| Formula | Case | Method | Remark | C_Q (e²qQ/h) of ¹⁷O [MHz] |
|---|---|---|---|---|
| non-crystalline In–Ga–Zn oxide with [In]:[Ga]:[Zn] = 2:3:1 | O atom (bonded to 1 In, 1 Ga and 2 Zn at 1.88 to 2.13 Å), pristine, quenched model 1 | HSE06 on r²SCAN geometries | such values missed their lab check; a learned potential made the glass | 2.91 |
| a-InGaZnO4 (cooling rate 270 K/ps) | O atom (bonded to 1 In, 1 Ga and 1 Zn; 3.08 Å from the defect) at an O vacancy holding one H (charge +1; as H on metal; the missing O was bonded to 2 In and 1 Ga; nearest metals Ga at 1.9 Å, In at 2.3 Å, In at 2.6 Å, Zn at 2.8 Å and In at 3.1 Å) | LAK on r²SCAN geometries | such values missed their lab check; a learned potential made the glass | 4.69 |